{"compound": "CoNi", "space_group": "Pm-3m", "method": "PBEsol+DMFT", "long-time d-shell moment in the paramagnet (maximum over sites) [μB]": 1.450, "maximum instantaneous local moment of a d shell [μB]": 1.794, "mass enhancement m*/m": 4.547}
{"compound": "IrTiSi", "space_group": "Pnma", "system": "-1% [001] uniaxial strain", "method": "r²SCAN", "computed bandgap energy [eV]": 0.0}
{"compound": "Mg4PdCu2", "space_group": "R-3m", "method": "HISS", "computed bandgap energy [eV]": 0.0}
{"compound": "Ru2TaZrBa4O12", "space_group": "R-3m", "system": "biaxially strained by +1% in the (0001) plane, cell otherwise fixed", "method": "PBEsol", "remark": "doubtful: the average over energy may be far from the value at the Fermi level itself, and can even change the other way", "electronic density of states near the Fermi level (within about 0.4 eV) [states/eV per atom]": 0.296, "spin polarization around the Fermi energy [%]": -64.52}
{"compound": "PtCuSn6", "space_group": "R-3", "method": "HSE06", "electronic density of states near the Fermi level (within about 0.2 eV) [states/eV per atom]": 0.290}
{"compound": "KHTeO3", "space_group": "P-1", "method": "SCAN", "mh* (harmonic average over directions) [m_e]": 2.893}
{"compound": "C4H12F4O2Te2Pb2", "space_group": "P-1", "system": "at 4.5 GPa", "method": "HSE06", "computed bandgap energy [eV]": 4.1}
{"compound": "HgI", "space_group": "F-43m", "system": "at 0.5 GPa", "method": "PBEsol", "remark": "doubtful: it includes the strain energy of another functional's geometry", "ΔH relative to I4/mmm [meV atom⁻¹]": 349.5}
{"compound": "Ga7P3As4", "space_group": "R3m", "method": "r²SCAN", "mean atomic volume [A^3/atom]": 22}
{"compound": "Ge2SSe3", "system": "freestanding sheet", "method": "r²SCAN", "a-axis length [Å]": 3.560, "unit-cell parameter b [Å]": 6.157, "mean nearest-neighbor separation [Å]": 2.489, "geometric thickness (center to center of the outermost atoms) [Å]": 3.008}
{"compound": "RhIrCr2Zr4", "space_group": "P4/mmm", "method": "SevenNet-l3i5 (machine-learned potential)", "C44 [GPa]": 12.30, "Poisson's ratio (Hill)": 0.441, "vL (polycrystal) [km s⁻¹]": 4.319, "shear sound speed (polycrystalline) [km s⁻¹]": 1.403, "Debye temperature derived from elastic moduli [K]": 181.9}
{"compound": "AlGaZnSe4", "space_group": "I-4", "system": "lattice fixed to that of ZnGaAlS4", "method": "HSE06@PBE", "computed bandgap energy [eV]": 3.1}
{"compound": "ZnSnMg2O4", "space_group": "P2/m", "system": "at 8 GPa", "method": "HSE06", "mean atomic volume [A^3/atom]": 11}
{"compound": "SrAt2", "space_group": "P-3m1", "system": "lattice fixed to that of CaAt2", "method": "DD-RSH-CAM", "computed bandgap energy [eV]": 4.7}
{"compound": "AuRbTeSe2", "space_group": "C2/c", "method": "HSE06", "conduction-band effective mass [m_e]": 0.27}
{"compound": "CuCoRhTa", "space_group": "F-43m", "method": "PBEsol", "mean atomic volume [A^3/atom]": 13}